{"compound": "K2TaNbO6", "space_group": "Imm2", "system": "+2% biaxial strain in the (010) plane, other dimensions held", "method": "DD-r2SCANH+SOC", "computed smallest valence-to-conduction band gap at the same k-point [eV]": 4.481}
{"compound": "Sr₂AlFeO₆", "space_group": "Fm3̄m", "method": "PET-OMat-S (machine-learned potential)", "remark": "not the ground state", "modulus of rigidity (Hill average) [GPa]": 64.62, "Young's modulus (Voigt–Reuss–Hill average) [GPa]": 158.8, "maximum phonon frequency at Γ (simulation cell) [cm⁻¹]": 556.6, "νH": 0.229, "polycrystalline P-wave velocity [km s⁻¹]": 6.017, "polycrystalline transverse sound velocity [km s⁻¹]": 3.569}